Simulation summary

[r2SCAN meta-GGA] weberite-type La3TaO7 (space group Cmcm): magnetic moment per atom = 0.00 μ_B/atom
[HSE06+D3] AlInP₂ (space group I4̄2d, no. 122): magnetic moment per atom = 0.00 μ_B/atom
[r2SCAN+rVV10] WMg₃O₆ (space group I4/mmm, no. 139): magnetic moment per atom = 0.00 μ_B/atom
[r2SCAN meta-GGA] SnInTe₂ (space group R3̄m, no. 166): magnetic moment per atom = 0.00 μ_B/atom
[r2SCAN meta-GGA] Hf₂YKTe₂O₁₂ (space group P3̄, no. 147): magnetic moment per atom = 0.00 μ_B/atom
[r2SCAN meta-GGA] TlHf₂N (space group P6₃/mmc, no. 194): magnetic moment per atom = 0.00 μ_B/atom
[r2SCAN meta-GGA] B2 OsHf: magnetic moment per atom = 0.00 μ_B/atom
[HSE06 hybrid DFT] AgAl5Se5S3 (space group P-43m): magnetic moment per atom = 0.00 μ_B/atom
[r2SCAN meta-GGA] Pt₄IrCo₄ (space group I4/mmm, no. 139): magnetic moment per atom = 1.20 μ_B/atom
[r2SCAN meta-GGA] Cu₂SiO₃ (space group P6₃/m, no. 176): magnetic moment per atom = 0.00 μ_B/atom
[r2SCAN meta-GGA] chromium germanium carbide (space group Pmmn, no. 59): magnetic moment per atom = 0.00 μ_B/atom
[r2SCAN meta-GGA] IrOsMo₂N (space group Pmma, no. 51): magnetic moment per atom = 0.00 μ_B/atom
[r2SCAN meta-GGA] Sc₂CaSrSb₂S₂ (space group I4/mmm, no. 139): magnetic moment per atom = 0.00 μ_B/atom
[DFT (PBEsol)] CdB14As4P12 (space group P-42m): magnetic moment per atom = 0.00 μ_B/atom
[r2SCAN+rVV10] CsC₄ (space group R3̄m, no. 166): magnetic moment per atom = 0.00 μ_B/atom
[r2SCAN meta-GGA] Ru₃V₂Te (space group I4/mmm, no. 139): magnetic moment per atom = 0.00 μ_B/atom
[r2SCAN+rVV10] Bi₄As₂Se₃ (space group P3̄m1, no. 164): magnetic moment per atom = 0.00 μ_B/atom
[r2SCAN+rVV10] Ac₂La₃BaSb₂Te₄ (space group P4/mmm, no. 123): magnetic moment per atom = 0.00 μ_B/atom
[r2SCAN+U+rVV10] CuSi₂O₅H (space group P1̄, no. 2): magnetic moment per atom = 0.00 μ_B/atom
[r2SCAN meta-GGA] ZnTi₂N (space group P6₃/mmc, no. 194): magnetic moment per atom = 0.00 μ_B/atom
[r2SCAN meta-GGA] TaZrCaNaO₆ (space group P2₁, no. 4): magnetic moment per atom = 0.00 μ_B/atom
[r2SCAN meta-GGA] Hf2TaC3 (space group I4/mmm): magnetic moment per atom = 0.00 μ_B/atom
[HSE06 hybrid DFT] Ti₃HfBa₄O₁₂ (space group I4mm, no. 107): magnetic moment per atom = 0.00 μ_B/atom
[r2SCAN+rVV10] Pd₄CdHgTe₁₂ (space group P1̄, no. 2): magnetic moment per atom = 0.00 μ_B/atom